Calculated properties

rev-vdW-DF2 predicts that an isolated sheet of tetragonal SnO (N = 2 layers) has an ionization potential of 4.77 eV. Experiment gives SnO (P4/nmm) an ionisation energy of 4.65 eV (film, p-type, measured in air, photoelectron spectroscopy in air).

DFT-LDA gives the (010) surface of BaZn2As2 in Pnma (8.4 Å film) an ionization potential of 3.96 eV.

PBE+D3 predicts that the (11-20) surface of SnGe3 in R3m (8.3 Å film, hydrogen-capped) has an ionization potential of 4.54 eV.

WC gives a (110)-oriented rutile-type SiO2 surface (film thickness 5.9 Å) an ionization potential of 8.13 eV. In the lab, SiO2 (amorphous) shows an ionisation energy of 9.4 eV.

DFT (PBEsol) gives a (11-20)-oriented La2SSe2 surface in P-6m2, hexagonal (film thickness 7.0 Å) an ionization potential of 3.34 eV.

rev-vdW-DF2 gives an isolated sheet of GeBiSbTe4 in R3m, rhombohedral (1 ML) (remark: doubtful) an ionization potential of 5.37 eV.

DFT (PBEsol) predicts that a (11-20)-oriented GaAlO3 surface in R3c, rhombohedral (film thickness 7.3 Å) has an ionization potential of 7.08 eV.

DFT (PBEsol) gives a (11-20)-oriented NaAuSe surface in P6_3/mmc, hexagonal (film thickness 6.6 Å) an ionization potential of 5.15 eV.

revPBE+D3(BJ) gives a (11-20)-oriented InBAs2 surface in R3m, rhombohedral (film thickness 7.5 Å) an ionization potential of 4.51 eV.

SCAN gives the (100) surface of SiGeC2 in P-4m2 (4.7 Å film, hydrogen-capped) an ionization potential of 5.06 eV.

PBE+D3(BJ) predicts that a (001)-oriented tetragonal GeO2 surface (film thickness 5.8 Å) has an ionization potential of 8.06 eV.

PBE+D3 gives an isolated sheet of AsSbSe2Te in R3m, rhombohedral (N = 2 layers) (remark: doubtful) an ionization potential of 5.21 eV.